{"compound": "ordered Mg0.25Hg0.75Te", "space_group": "No. 215", "method": "r2SCAN+rVV10", "density [g/cm³]": 6.86, "energy above competing phases [meV/atom]": 13, "cohesive energy [eV/atom]": 2.12}
{"compound": "F6HfRb2", "space_group": "No. 164", "method": "r2SCAN+rVV10", "density [g/cm³]": 5.18, "energy above competing phases [meV/atom]": 6, "cohesive energy [eV/atom]": 5.26}
{"compound": "L10 GaTi", "method": "r2SCAN", "density [g/cm³]": 6.33, "energy above competing phases [meV/atom]": -18, "cohesive energy [eV/atom]": 4.29, "states at Fermi level [per eV per atom]": 0.61}
{"compound": "Zr2AuH2", "space_group": "I4/mmm", "method": "r2SCAN", "density [g/cm³]": 9.40, "energy above competing phases [meV/atom]": 47, "cohesive energy [eV/atom]": 4.47, "states at Fermi level [per eV per atom]": 0.58}